Calculated properties

r²SCAN with independent particles and G0W0's gap, at 1064 nm gives Li3LaSb2 (P-3m1) a birefringence at 1064 nm, if that lies below the direct gap of 0.242 and a refractive index at 1064 nm, if that lies below the direct gap of 4.07.
r²SCAN with independent particles and G0W0's gap, at 1064 nm predicts that Mg2Si (Fm-3m) has a birefringence at 1064 nm, if that lies below the direct gap of 0.000 and a refractive index at 1064 nm, if that lies below the direct gap of 3.77.
r²SCAN+rVV10 with independent particles and G0W0's gap, at 1064 nm predicts that InGeTe3 (P-31m, no. 162) has a birefringence at 1064 nm, if that lies below the direct gap of 0.387 and a refractive index at 1064 nm, if that lies below the direct gap of 3.61.